Zr₂AgAl [I4/mmm] | DFT-r2SCAN | unscreened Drude plasma energy 4.67 eV | smallest principal Drude plasma energy ħω_p 3.87 eV | lowest bulk plasmon energy 14.62 eV | opaque-surface solar absorptance α_sol 42 % | light transmittance τ_v of a 10 nm layer 31 % | energy width ΔE of the hyperbolic window 0.00 eV
Sr₂MgAsP [Cmc2₁] | r2SCAN + SOC | spin-orbit split-off energy 0.11 eV | spin splitting ΔE_VB 6 meV | valence-band spin-splitting coefficient α 0.31 eV Å | spin-splitting energy ΔE (CB) 0.00 meV
BaCu₆Ge₂S₈ [Pbcm] | DFT-r2SCAN | electron band mass 0.25 m0
α-Se₂Br₂ | r2SCAN+rVV10 shifted to the HSE06 gap | zero-frequency electronic refractive index 2.52 | optical dielectric constant 6.34 | real part of the complex refractive index at 589 nm 2.85 | birefringence Δn at long wavelengths 0.428 | birefringence Δn at 589 nm 0.516 | direct absorption onset at α = 1 μm⁻¹ 2.59 eV
Hf₂ZrIn [P4/mmm] | DFT-r2SCAN | energy width ΔE of the hyperbolic window 0.00 eV | mean imaginary part of the interband dielectric function from 800 to 2500 nm 49
Y5Ir2Au [I4/mcm] | DFT-r2SCAN | lightness (L*) 79 | CIE a* 2 | b* coordinate in CIELAB colour space 1 | CIELAB chroma C* 2
C₁₄H₂₄LiP [P1̄] | DFT-HSE06 | calculated E_g (direct) 5.36 eV | bandgap calculated with spin–orbit coupling (SOC) 5.32 eV
Cs₂LiAlH₆ [P3̄m1] | DFT-r2SCAN | Al quadrupolar asymmetry parameter η_Q 0.00 | magnitude of e²qQ/h at the Al site 2.54 MHz | highest nuclear quadrupole resonance frequency of aluminum 0.763 MHz | principal EFG component V_zz at the H site 0.48 ×10²¹ V/m² | H quadrupolar asymmetry parameter η_Q 0.33 | magnitude of e²qQ/h at the H site 0.033 MHz
SrLaAgSn [F4̄3m] | DFT-r2SCAN | atomic volume 30 Å³/atom
AgBO₂ [I4̄2d] | DFT-HSE06 | calculated bandgap 2.9 eV
bcc Al | DFT-r2SCAN | unscreened Drude plasma energy 13.56 eV | lowest bulk plasmon energy 15.90 eV | plasmonic figure of merit −ε′/ε″ at 633 nm 4.7 | opaque-surface solar absorptance α_sol 5 % | light transmittance τ_v of a 10 nm layer 8 % | mean imaginary part of the interband dielectric function from 800 to 2500 nm 50; vs lab value: Al (Fm-3m): plasma energy 14.98 eV
Tm₂Co₂Al [Immm] | DFT-r2SCAN | enthalpy of formation -0.4 eV per atom